zinc-blende GaAs [F-43m], pair made of N substituting for As and antisite Ga on the As sublattice, charge +1, spin 1/2, about C1 symmetry, nucleus: As with 4 Ga at 2.45 to 2.47 Å, 3.83 Å from the atom with the most spin
functional: hybrid DFT (HSE06)
remark: the isotropic part lacks core polarization; in a test radical the isotropic part was over 25% off the all-electron value
⁷⁵As isotropic hyperfine coupling constant a_iso: 29.1 MHz
⁷⁵As anisotropic HFCC (A∥ − A_iso)/2: 17.6 MHz